Computed values

At the MACE-MPA-0 (machine-learned potential) level, BaCo2B2 (barium cobalt boride) [I4/mmm] shows a lowest ω_opt(Γ) (< 0 if imaginary) of 86.95 1/cm.

According to MACE-MPA-0 (machine-learned potential), LiZnPO4 (lithium zinc orthophosphate) [I-4] has a lowest ω_opt(Γ) (< 0 if imaginary) of 166.4 1/cm.

At the SevenNet-l3i5 (machine-learned potential) level, Mg2YNi intermetallic [Cmcm] shows a lowest ω_opt(Γ) (< 0 if imaginary) of 73.87 1/cm.

According to PET-MAD-S 1.6 (machine-learned potential), ZrAg5 intermetallic [P4/mmm] has a lowest ω_opt(Γ) (< 0 if imaginary) of 62.07 1/cm.

According to PBEsol, Ga2SbS4 [I4/m] has a lowest ω_opt(Γ) (< 0 if imaginary) of -34.14 1/cm.

According to PBEsol, Ba4MgIn intermetallic [P4/mmm] has a lowest ω_opt(Γ) (< 0 if imaginary) of 27.34 1/cm.

According to PBEsol, WMo2Ru3 intermetallic [P-6m2] has a lowest ω_opt(Γ) (< 0 if imaginary) of 66.82 1/cm.

According to r2SCAN, ZrCoCu2 [I4/mmm] has a lowest ω_opt(Γ) (< 0 if imaginary) of 138.2 1/cm.

At the r2SCAN level, CoPd2 intermetallic [Immm] shows a lowest ω_opt(Γ) (< 0 if imaginary) of 124.3 1/cm.

At the SevenNet-0 (machine-learned potential) level, MgHgZnTe3 (magnesium mercury zinc telluride) [Cm] shows a lowest ω_opt(Γ) (< 0 if imaginary) of 31.92 1/cm.

At the PBEsol level, Ba2N2At [C2/c] shows a lowest ω_opt(Γ) (< 0 if imaginary) of 47.66 1/cm.

According to PET-MAD-S 1.6 (machine-learned potential), La2Pd6In intermetallic [P-3m1] has a lowest ω_opt(Γ) (< 0 if imaginary) of 68.74 1/cm.

According to PBEsol, GaAl3BAs5 [R3m] has a lowest ω_opt(Γ) (< 0 if imaginary) of 47.50 1/cm.

At the PBEsol level, Ge3Te4 [C2/m] shows a lowest ω_opt(Γ) (< 0 if imaginary) of 53.63 1/cm.

At the PBEsol level, Mg3PdAu intermetallic [Cmcm] shows a lowest ω_opt(Γ) (< 0 if imaginary) of 35.11 1/cm.

At the PBEsol level, RbNa2SbO4 [I-42m] shows a lowest ω_opt(Γ) (< 0 if imaginary) of 92.19 1/cm.